First-principles data

* LiAgAu2 (F222): revTPSS density of states within about 0.4 eV of the Fermi level 0.247 states/eV per atom
* AuCuIn (#63): DFT (PBE) density of states within about 0.2 eV of the Fermi level 0.278 states/eV per atom
* CdHgTe2 (#8), V_Hg^0 defect (site 2 of 3), 36-site supercell, all Δμ = 0 relative to the elemental phases: DFT (r2SCAN) (remark: doubtful) formation energy 1.76 eV
* YAlO3 (Imma), neutral Y vacancy, 40-atom cell, from the pure elements: DFT (r2SCAN) formation energy 13.57 eV
* Sr2HfTiO6 (#225): PW91 (remark: doubtful: the cell and its end members may not have kept one structure) energy of mixing from SrTiO3 and SrHfO3 in the Pm-3m structure 4.528 meV/atom
* In4AlSb5 (#82): DFT (r2SCAN) theoretical band gap 0.20 eV
* Hg2SO4 (P2/c), neutral S vacancy, 28-atom cell, from the pure elements: rev-vdW-DF2 formation energy 7.97 eV
* monoclinic KO3Cl (P21/m), (010) surface, 8.4 Å film: DFT (PBEsol) ionization potential 6.64 eV
* TaWSSe3 (P3m1), neutral W vacancy, 24-atom cell, from the pure elements: PBE+D3(BJ) formation energy 5.15 eV
* FeMoGe2 (#4): PET-OMat-S (machine-learned potential) volume 14.5 Å³/atom
* WSSe (#160), atomically thin sheet, N = 2 layers: HSE06@PBE (remark: doubtful) electron affinity 4.25 eV
* (110) zinc-blende indium(III) antimonide surface (#216), 11.5-Å-thick slab: DFT (PBE) electron affinity 3.90 eV [experimental value: electron affinity = 4.59 eV (single crystal, (110) face, photoelectric threshold minus gap)]